With WC, we obtain for simple cubic antimony (under 0.5 GPa) an elastic constant C44 of 10.84 GPa.

With SevenNet-l3i5 (machine-learned potential), we obtain for Ni4SnSi in P-6m2 an elastic constant C44 of 14.65 GPa.

Calculations on InAlS3 in R32 with MACE-MPA-0 (machine-learned potential) yield an elastic constant C44 of 24.95 GPa, a Poisson's ratio (Hill average) of 0.339, a longitudinal speed of sound in a polycrystal of 5.573 km/s, a transverse speed of sound in a polycrystal of 2.750 km/s and an elastic Debye temperature of 338.4 K.

With PBEsol, we obtain for YGaN2 in P4/mmm an elastic constant C44 of 101.5 GPa.

With EAM (force field), we obtain for Co₂NiW₃ in P-3m1, #164 an elastic constant C44 of 26.09 GPa.

With PET-OMat-S (machine-learned potential), we obtain for Ru4Ge3Si in R3 an elastic constant C44 of 63.10 GPa, a Poisson's ratio (Hill average) of 0.311, a longitudinal speed of sound in a polycrystal of 5.353 km/s, a transverse speed of sound in a polycrystal of 2.804 km/s and an elastic Debye temperature of 384.8 K.

With GFN1-xTB (tight binding), we obtain for Sn3GeSi6 in R3m an elastic constant C44 of 24.11 GPa.

Calculations on LaZnSbO in P4/nmm with SevenNet-l3i5 (machine-learned potential) yield an elastic constant C44 of 12.36 GPa, a Poisson's ratio (Hill average) of 0.368, a longitudinal speed of sound in a polycrystal of 3.514 km/s, a transverse speed of sound in a polycrystal of 1.605 km/s and an elastic Debye temperature of 192.7 K.

With PET-OMAD-S (machine-learned potential), we obtain for Cd3MgS3Se in R3m an elastic constant C44 of 13.85 GPa, a Poisson's ratio (Hill average) of 0.372, a longitudinal speed of sound in a polycrystal of 4.177 km/s, a transverse speed of sound in a polycrystal of 1.888 km/s and an elastic Debye temperature of 216.8 K.

With bond-order (force field), we obtain for CdTe₈Zn₇ in R3m, #160 an elastic constant C44 of 19.60 GPa, a Poisson's ratio (Hill average) of 0.334, a longitudinal speed of sound in a polycrystal of 3.691 km/s, a transverse speed of sound in a polycrystal of 1.844 km/s and an elastic Debye temperature of 202.6 K.

Calculations on In₂N₃Y in P-3m1, #164 with PET-MAD-S 1.6+D3(BJ) (machine-learned potential) yield an elastic constant C44 of 86.52 GPa, a Poisson's ratio (Hill average) of 0.257, a longitudinal speed of sound in a polycrystal of 6.329 km/s, a transverse speed of sound in a polycrystal of 3.621 km/s and an elastic Debye temperature of 509.1 K.

Calculations on CuMgSn in F-43m, #216 with PBEsol yield an elastic constant C44 of 40.21 GPa, a Poisson's ratio (Hill average) of 0.271, a longitudinal speed of sound in a polycrystal of 4.609 km/s, a transverse speed of sound in a polycrystal of 2.582 km/s and an elastic Debye temperature of 318.4 K.

Calculations on SeTe₂Zn₃ in P3m1, #156 with Stillinger-Weber (force field) yield an elastic constant C44 of 25.23 GPa, a Poisson's ratio (Hill average) of 0.321, a longitudinal speed of sound in a polycrystal of 4.399 km/s, a transverse speed of sound in a polycrystal of 2.261 km/s and an elastic Debye temperature of 252.9 K.

With PBE, we obtain for In₂NP in P-4m2, #115 an elastic constant C44 of 46.15 GPa, a Poisson's ratio (Hill average) of 0.312, a Vickers hardness (empirical estimate) of 5.351 GPa, a longitudinal speed of sound in a polycrystal of 4.855 km/s, a transverse speed of sound in a polycrystal of 2.539 km/s and an elastic Debye temperature of 307.8 K.

Calculations on AsGa₂P in P-4m2, #115 (with the lattice vectors of Al₂PAs) with GFN1-xTB (tight binding) yield an elastic constant C44 of 49.18 GPa, a Poisson's ratio (Hill average) of 0.321, a longitudinal speed of sound in a polycrystal of 5.466 km/s, a transverse speed of sound in a polycrystal of 2.808 km/s and an elastic Debye temperature of 336.7 K.

With SevenNet-0 (machine-learned potential), we obtain for AsEuPZn₂ in P3m1, #156 an elastic constant C44 of 19.93 GPa, a Poisson's ratio (Hill average) of 0.338, a longitudinal speed of sound in a polycrystal of 3.805 km/s, a transverse speed of sound in a polycrystal of 1.883 km/s and an elastic Debye temperature of 228.0 K.